[r2SCAN] ordered PdSn0.5Ge0.5 in P21/m, no. 11: theoretical band-gap energy = 0.00 eV
[r²SCAN+rVV10] Ba4SiAs4 in P42/nmc, no. 137: rigidity modulus = 20.8 GPa, Young's modulus E = 53.3 GPa, Poisson's ratio = 0.28, crystal density = 4.92 g cm⁻³, bulk modulus −V(∂P/∂V) = 40.7 GPa, universal anisotropy = 0.70
[r²SCAN+rVV10] MnOSe in Pnma: mean Mn spin moment together with the spin it induces in its surroundings = 3 Bohr magnetons
[r²SCAN+rVV10] BaMgSb2 in I4/mmm, no. 139: Bader volume averaged over Ba sites = 29.0 Å3, Bader volume averaged over Mg sites = 7.3 Å3, Bader volume averaged over Sb sites = 45.9 Å3
[r2SCAN] Cu4GeP8 in I41/a, no. 88: Vzz(Cu) = 3.89 ×10²¹ V/m², (Vxx − Vyy)/Vzz at the Cu site = 0.27, size of the Cu NMR quadrupolar coupling CQ = 20.7 MHz, frequency of the uppermost Cu NQR line = 10.5 MHz, Vzz(Ge) = -0.15 ×10²¹ V/m², (Vxx − Vyy)/Vzz at the Ge site = 0.00
[r²SCAN+rVV10 shifted to the HSE06 gap] Sr2Sb2Se5 in Ima2, no. 46: theoretical optical absorption onset relative to Eg = 0.20 eV, direct optical absorption onset E_onset at 10 μm⁻¹ = 1.65 eV, α_direct at λ = 589 nm = 25 per μm, theoretical maximum power conversion efficiency of a 0.5 μm thick solar cell from direct absorption = 19.6 %
[r²SCAN+rVV10] AgAuIn2Se4 in I-42m, no. 121: average Ag Bader charge = 0.32 e, average Au Bader charge = 0.03 e, average In Bader charge = 1.13 e, average Se Bader charge = -0.65 e
[r²SCAN + SOC] KHgAuSe2 in P2/c, no. 13: magnitude of the valence-band spin splitting = 0.00 meV, valence-band spin-splitting strength αv = 0.00 eV Å, spin splitting of the conduction band = 0.00 meV, linear spin-splitting coefficient of the conduction band = 0.00 eV Å
[r2SCAN] Eu2Pd3Si in R-3m: E_f = -0.79 eV per atom
[r²SCAN+rVV10] Sr2AgAu4Sb3 in P-4m2: C_abs/V of a small sphere in water (400–700 nm) = 14 μm²/μm³, C_abs/V of a small sphere in water (700–1350 nm) = 7.4 μm²/μm³
[r²SCAN+U+rVV10] Mn2Sb3O5I3 in P-1, no. 2: dNN(Sb–O) = 1.98 Å, dNN(Mn–O) = 2.05 Å, dNN(Mn–I) = 2.94 Å
[r²SCAN+rVV10] Na3NpTi2Te6 in C2/m, no. 12: net magnetic moment μ = 0.50 μB per atom